Computed values

ZrNi₂Hg₃ intermetallic (P6/mmm) | r²SCAN+rVV10 | volume: 18 Å³ per atom
AuCuF₆ (gold copper fluoride) (R-3) | r²SCAN+SOC | volume: 14 Å³ per atom
ordered In₂S₂Te₀.₅Se₀.₅ (Imm2) | LAK (remark: doubtful: it includes the strain energy of another functional's geometry) | formation energy: -0.8 eV per atom
ScTaAg₈ intermetallic (P4/m) | MACE-MPA-0 (machine-learned potential) | lowest optical phonon at the zone centre (negative if imaginary): 83.20 cm⁻¹
RbBiSe₂ (rubidium bismuth selenide) (R-3m) | DD-PBE0 | theoretical band gap: 1.6 eV
Cs₃Ag₃P₂ (cesium silver phosphide) (R-3m) | LDA | volume: 29 Å³ per atom
barium pernitride (C2/c) | HSE06 | lowest optical phonon at the zone centre (negative if imaginary): 86.04 cm⁻¹
Ge₂BiGaSe₅ (Cm) | r²SCAN | lowest optical phonon at the zone centre (negative if imaginary): -134.8 cm⁻¹
CaTi₂O₅ (calcium titanium oxide) (C2) | HSE06 (remark: without LO-TO splitting) | highest zone-center phonon frequency: 868 cm⁻¹
Ca₂TiO₄ (calcium titanium oxide) (I4/mmm) | HSE06 | density: 3.682 g/cm³ | mean distance to the nearest neighbour: 2.019 Å | lattice constant a: 3.816 Å | lattice constant c: 11.89 Å | mean distance from the Ti site to its 6 nearest neighbours: 1.925 Å
bismuth oxysulfide (C2/c) | GGA-PBEsol | lattice constant a: 9.873 Å | lattice constant b: 6.562 Å | lattice constant c: 6.808 Å | density: 8.614 g/cm³ | mean distance to the nearest neighbour: 2.335 Å | β of the conventional cell: 122.6 °
RhCu₅ intermetallic (P4/mmm), using the AuCu₅ cell parameters | r²SCAN | resistivity at 300 K: 12 μΩ cm